Computed values

Compound  Symmetry  System  Theory  Remark  Surface energy [J/m2]
ZrMnPt$_{2}$  I4/mmm, No. 139  (100) surface, 6.0 Å slab  r2SCAN  -  1.79
PbPo  Fm-3m  (110) surface, 11.6 Å film  PBEsol  -  0.40
BaZn2AsSb  P4/nmm  (100) surface, 9.7 Å film  LDA  -  0.62
InGaAl3P5  R3m  (11-20) surface, 7.8 Å film  LAK  doubtful: it includes the strain energy of another functional's geometry  0.91
HfNiSi$_{2}$  P4/nmm, No. 129  (100) surface, 3.7 Å slab  PET-OMat-S (machine-learned potential)  -  1.74
NaHgPS$_{4}$  I$\bar{4}$, No. 82  (100) surface, 9.5 Å slab  r2SCAN  doubtful: the cells may differ in a second way, such as a distortion that only some of them made, so their differences needn't come from the stated change  0.13
LaCrOSe$_{2}$  C2/m, No. 12  (010) surface, 3.9 Å slab  HSE06  doubtful: it includes the strain energy of another functional's geometry  0.62
Pd$_{3}$Ni$_{4}$  R3m, No. 160  (11$\bar{2}$0) surface, 5.2 Å slab  PBEsol  -  2.14
Cs$_{2}$RbFeF$_{6}$  Fm$\bar{3}$m, No. 225  (110) surface, 6.5 Å slab  HSE06  -  0.26
BaMgAu$_{2}$Ga  I$\bar{4}$m2, No. 119  (100) surface, 4.4 Å slab  r2SCAN  -  0.77
MoRu2Ni2  I4mm  (110) surface, 7.4 Å film  r2SCAN  -  2.72
RaCd$_{2}$P$_{2}$  P$\bar{3}$m1, No. 164  (11$\bar{2}$0) surface, 11.0 Å slab  BEEF-vdW  doubtful: it includes the strain energy of another functional's geometry  0.59